Computed values

Formula, Space group, Case, Method, Remark, Result
TaVC2, P4/mmm, -, rVV10, -, density of electronic states g(E) within roughly 0.2 eV on either side of the Fermi level 0.517 states/eV per atom; ⟨vF⟩ 5.079 10⁵ m/s
orthorhombic Hf2SnSiO8, "Imm2, No. 44", -, SevenNet-l3i5 (machine-learned potential), -, K0 202 GPa
monoclinic PbSn3Ge4Si4, "Cm, No. 8", -, DFT (PBEsol), -, "density of electronic states g(E) within roughly 0.4 eV on either side of the Fermi level 0.068 states/eV per atom; energy of mixing ΔE_mix (reference states: SnGeSi and PbGeSi, both in space group Cm) 5.667 meV per atom"
alpha-Si3N4, -, "neutral N-site vacancy (site 2 of 4), 28-atom simulation cell, Si-rich chemical potentials", PET-OMat-S (machine-learned potential), -, formation energy E_f 2.81 eV
tetragonal HgAg2SiTe4, "I-42m, No. 121", -, DFT (LDA), -, K0 55 GPa
trigonal GeC, "P3m1, No. 156", "neutral Ge-site vacancy (site 3 of 5), supercell of 30 atoms", DFT (PBEsol), -, average nearest-neighbor outward relaxation at the defect site 0.203 Å; maximum displacement of a host atom from its unrelaxed position 0.214 Å
trigonal AlNbTiC, "P-3m1, No. 164", "neutral C-on-Al antisite defect, 32-atom simulation cell, with respect to the elemental phases", DFT (PBE), -, formation energy E_f 3.64 eV
orthorhombic PdSr2O3, "Immm, No. 71", "substitutional Au on the Pd site, site fraction 1/5", DFT (PBEsol), "doubtful: the moment doesn't fit the electron count, so bands are partly filled on this k-mesh", total spin magnetic moment of the cell 0.555 Bohr magnetons; largest on-site spin moment 0.111 Bohr magnetons